CdI2, sheet
functional: rSCAN
conduction band minimum below the vacuum level: 3.83 eV

TiSTe, ultrathin sheet, +3% in-plane biaxial strain
functional: DFT (r2SCAN)
remark: doubtful
conduction band minimum below the vacuum level: 4.96 eV

CuInS₂ (copper indium sulfide), ultrathin sheet
functional: PBEsol+D3(BJ)
conduction band minimum below the vacuum level: 4.20 eV

Bi5SbTe9, sheet
functional: HSEsol
conduction band minimum below the vacuum level: 4.39 eV

HfO₂ (hafnium dioxide), ultrathin sheet
functional: DFT (PBEsol)
conduction band minimum below the vacuum level: 3.38 eV

MoSe₂ (molybdenum diselenide), ultrathin sheet
functional: DFT (PBEsol)
conduction band minimum below the vacuum level: 3.79 eV

WMo₃S₄Se₄, ultrathin sheet
functional: hybrid DFT (HSE06)
remark: doubtful
conduction band minimum below the vacuum level: 3.39 eV

MoTe₂ (molybdenum ditelluride), ultrathin sheet
functional: MS2
conduction band minimum below the vacuum level: 3.76 eV

Pb₅CdO₆, ultrathin sheet, εyy = +1%, other strain components zero, y in-plane and ⊥ shortest lattice vector
functional: revPBE
conduction band minimum below the vacuum level: 1.80 eV

Sn2ZrPtS4Se4, sheet, +3% uniaxial strain in its plane, at right angles to a shortest lattice vector, other dimensions held
functional: DFT (r2SCAN)
conduction band minimum below the vacuum level: 5.50 eV

Cd2ZnCl6, sheet, +2.4% biaxial strain in its plane
functional: PBE+D3
conduction band minimum below the vacuum level: 4.13 eV

ScGe₂SbSe₅, ultrathin sheet, +3% in-plane biaxial strain
functional: hybrid DFT (HSE06)
remark: doubtful
conduction band minimum below the vacuum level: 4.53 eV

SnSiS2Se2, sheet, +6% biaxial strain in its plane
functional: r2SCAN+D3(BJ)
remark: doubtful
conduction band minimum below the vacuum level: 6.13 eV

SnGeSSe₃, ultrathin sheet
functional: DFT-LDA
remark: doubtful
conduction band minimum below the vacuum level: 5.80 eV

HfSTe, ultrathin sheet, +1.5% in-plane biaxial strain
functional: DFT (PBEsol)
remark: doubtful
conduction band minimum below the vacuum level: 5.34 eV

ordered W₀.₅Mo₀.₅Se₂, ultrathin sheet, uniaxial strain of +1.6% parallel to the shortest primitive vector
functional: HSE06@PBE
conduction band minimum below the vacuum level: 3.32 eV

ScInSe3, sheet
functional: DFT (PBE)
remark: doubtful
conduction band minimum below the vacuum level: 4.10 eV

MoW₂S₃Se₃, ultrathin sheet, uniaxially strained in-plane by +1.2%, normal to a shortest lattice vector
functional: DFT (PBEsol)
remark: doubtful
conduction band minimum below the vacuum level: 3.70 eV

Si3H, sheet, +1% biaxial strain in its plane
functional: DFT-LDA
conduction band minimum below the vacuum level: 4.05 eV

ordered WSe₁.₅Te₀.₅, ultrathin sheet, +0.8% in-plane biaxial strain
functional: hybrid DFT (HSE06)
remark: doubtful
conduction band minimum below the vacuum level: 3.35 eV

CdGeBr₆, ultrathin sheet
functional: DFT (PBEsol)
conduction band minimum below the vacuum level: 5.34 eV

ordered MoSe₁.₇₅S₀.₂₅, ultrathin sheet
functional: MS2
remark: doubtful
conduction band minimum below the vacuum level: 3.86 eV

Ge₂Bi₃SbTe₈, ultrathin sheet, -3% in-plane biaxial strain
functional: DFT (PBE)
conduction band minimum below the vacuum level: 3.73 eV

NbSeI2, sheet, +2.4% biaxial strain in its plane
functional: DFT (r2SCAN)
conduction band minimum below the vacuum level: 4.42 eV